Formula  Space group  Functional  Remark  Result
NaCl (100) grown on CsCuO (010)  -  r²SCAN+rVV10 with HSE06 band edges  -  ΔEv (NaCl relative to CsCuO) -3.45 eV; ΔEc (NaCl relative to CsCuO) 1.05 eV
ZrC (100) grown on Al (111)  -  r²SCAN+rVV10  -  work of separation per unit area 2.15 J/m^2; smallest cross-interface atomic separation 2.04 angstrom; contact potential difference (CPD) -0.0113 eV
LaBi (100) contact on MgSb2O6 (100)  -  r²SCAN+rVV10 with HSE06 band edges  this method failed a lab check: a barrier's change between two metals on one substrate  Schottky barrier Φn -0.00242 eV; Schottky barrier Φp 3.27 eV
Pbcn Mo2C(010) on Fm-3m Li2Te(111)  -  r²SCAN+rVV10  this method failed a lab check: work of separation  work of separation per unit area 1.41 J/m^2
P63/mmc MoS2(0001) on Cmc21 Al4CO4(010)  -  r²SCAN+rVV10 with HSE06 band edges  -  ΔEv (MoS2 relative to Al4CO4) 2.75 eV; ΔEc (MoS2 relative to Al4CO4) -1.01 eV
MgAl2O4 (100) grown on Ba2CaWO6 (001), coincidence cell 2  -  r²SCAN+rVV10 with HSE06 band edges  -  ΔEv (MgAl2O4 relative to Ba2CaWO6) -0.0166 eV; ΔEc (MgAl2O4 relative to Ba2CaWO6) 3.01 eV
β-(InxGa1−x)2O3 (x = 0.125)/β-AlGaO3 grown on β-Al0.5In0.25Ga1.25O3(010)  -  a dielectric-dependent hybrid with spin–orbit coupling  -  ΔEc (β-AlGaO3 relative to β-In0.25Ga1.75O3) 1.27 eV; calculated Eg(β-In0.25Ga1.75O3) 4.82 eV; calculated Eg(β-AlGaO3) 6.06 eV
Hf-terminated orthorhombic perovskite-type SrHfO3 (101)–Ir (001) interface  -  r²SCAN+rVV10  this method failed a lab check: a work of adhesion's change between two substrates  interface separation energy 1.97 J/m^2; work of adhesion Wad (at most 2γ_metal) 1.97 J/m^2; θc 116 deg
P-3m1 CaO2H2(0001) on R-3 ScCl3(0001)  -  r²SCAN+rVV10 with HSE06 band edges  -  ΔEv (CaO2H2 relative to ScCl3) 2.90 eV; ΔEc (CaO2H2 relative to ScCl3) 3.89 eV
SrF2 (110) grown on RbErS2 (10-14), coincidence cell 2  -  r²SCAN+rVV10  -  work of separation per unit area 0.778 J/m^2; smallest cross-interface atomic separation 2.28 angstrom; interfacial dipole shift -1.16 eV
Y2O4  P3121  r2SCAN meta-GGA  -  B0 155 GPa
KF (100) grown on Cu3NbS4 (110), coincidence cell 2  -  r²SCAN+rVV10  -  smallest cross-interface atomic separation 1.93 angstrom
CaF2 (110) grown on CuAlS2 (110)  -  r²SCAN+rVV10 with HSE06 band edges  -  ΔEv (CaF2 relative to CuAlS2) -4.83 eV; ΔEc (CaF2 relative to CuAlS2) 1.53 eV
Y2Si2O7 (110) grown on RbHoS2 (11-20), coincidence cell 2  -  r²SCAN+rVV10  -  work of separation per unit area 0.876 J/m^2; smallest cross-interface atomic separation 2.27 angstrom; interfacial dipole shift 0.648 eV
Sc3Si5 on top of SiGe (100)  -  r2SCAN meta-GGA  -  interface energy E_int 1.11 J/m^2
Mo2B (001) grown on GaP (110), coincidence cell 2  -  r²SCAN+rVV10  this method failed a lab check: work of separation  work of separation per unit area 3.57 J/m^2